According to PBEsol, Rb2TeBr4 (No. 139) has a bulk modulus of 10 GPa.
At the PET-OMat-S (machine-learned potential) level, MgCdHgTe3 (No. 156) shows a bulk modulus of 34 GPa.
According to rVV10, Hf3S2Se2Te2 (No. 12) has a bulk modulus of 30 GPa.
According to HSE06, MgLaNi2Zn2 (No. 164) has a bulk modulus of 79 GPa.
According to PBEsol, CaScRh2 (No. 123) has a bulk modulus of 104 GPa.
According to MACE-MPA-0 (machine-learned potential), CdHg2Zn2Te5 (No. 119) has a bulk modulus of 38 GPa.
According to PET-MAD-S 1.6 (machine-learned potential), RbCsPtC2 (No. 156) has a bulk modulus of 39 GPa.
According to BLYP, Ag3AsSe4 (No. 215) has a bulk modulus of 37 GPa.